Within r2SCAN meta-GGA, ZrMnP [No. 62] is found to have a magnetic moment on the zirconium atom of -0.22 μ_B, a magnetic moment on the manganese atom of 2.49 μ_B and a magnetic moment on the phosphorus atom of -0.03 μ_B.

CsRbAs2S4 [C2] was studied in r²SCAN+rVV10, where its unsigned quadrupole coupling constant (QCC) of Rb equals 11.0 MHz and its highest ν$_{NQR}$(Rb) equals 6.05 MHz.